r2SCAN on r2SCAN+rVV10 geometries predicts that reacted Zr(NMe2)4 (turned into C8H25N4Zr (with H from the slab, on O)) on Si₃N₄(0001) (β phase, OH: 6.0 nm⁻², NH: 6.0 nm⁻²) (surface concentration Γ = 0.67 nm⁻²) (remark: the surface is metastable, as it has a lower form; other products may be lower) has an E_vac(with adsorbate) − E_vac(without adsorbate) of -1.01 eV.